Computed values

Compound & Space group & Method & Remark & Total magnetic moment per atom [μB/atom] \\
\hline
Sr5Bi2Te2 (strontium bismuth telluride) & Cmcm & r2SCAN+rVV10 & - & 0.00 \\
scandium aluminate (ScAlO3) & P63cm & r2SCAN & - & 0.00 \\
Ti6Si8SbSe & Imm2 & r2SCAN & - & 0.00 \\
Y3AlO6 & Pnma & HSE06 & - & 0.00 \\
MgZn2O3 (magnesium zinc oxide) & P61 & r2SCAN & - & 0.00 \\
CaTbGaTe4 (calcium terbium gallium telluride) & Pnma & r2SCAN+rVV10 & 4f moments left out & 0.00 \\
Tl2Sr11Zn23O36 (thallium strontium zinc oxide) & Pm & HSE06 & - & 0.00 \\
SrPd2As2 (strontium palladium arsenide) & I4/mmm & PBEsol & - & 0.00 \\
fayalite (iron orthosilicate) & - & HSE06 & - & 0.00 \\
Cu9O10 & P-1 & r2SCAN+U+rVV10 & - & 0.00 \\
HfCoSi (hafnium cobalt silicide) & Pnma & r2SCAN & - & 0.27 \\
Zn5Sb4O15 & P3c1 & r2SCAN & - & 0.00 \\
LiCoNi & P-3m1 & r2SCAN & the magnetic order is undecided & 0.00 \\
BiVO4 & I41/acd & PBEsol & - & 0.00 \\
TiTa2Nb2Ni14Te & I4mm & r2SCAN & - & 0.00 \\
LiCu4Sb (lithium copper antimonide) & F-43m & PBEsol & - & 0.00 \\
La5CSb3 & P63/mcm & r2SCAN & - & 0.00 \\
InSCl & R3m & r2SCAN+rVV10 & - & 0.00 \\
Cs12Ag5BiCuTa5Te20Se4 & F222 & r2SCAN+rVV10 & - & 0.00 \\
Re3Si & P42/n & r2SCAN & - & 0.00 \\
LiCs2PO4 & F-43m & r2SCAN & - & 0.00 \\
intermetallic Ti9Fe4Ir3Bi2 & Imm2 & r2SCAN & - & 0.00 \\
LaY3Ge3 & R3c & r2SCAN & - & 0.00 \\
TiZrHfSi4SbSe & Pmm2 & r2SCAN & - & 0.00 \\
AgMg23W7ReO48 & P1 & r2SCANh & - & 0.00 \\
Ba4Li2OF8 & P4/mmm & r2SCAN & - & 0.00 \\
CuTcO4 (copper technetium oxide) & Cmcm & r2SCAN & - & 0.00 \\
intermetallic Ag3Hg2Zn2 & I4/mmm & r2SCAN & - & 0.00 \\
bismuth pyrotitanate (Bi2Ti2O7) & I-42d & PBEsol & - & 0.00 \\
Ti6ZrSr8TeO24 & P-1 & r2SCANh & - & 0.00 \\
K3NaLa4O8 (potassium sodium lanthanum oxide) & R-3m & r2SCAN & - & 0.00 \\
KMg16Zn15Te31Br & Cm & HSEsol & - & 0.00 \\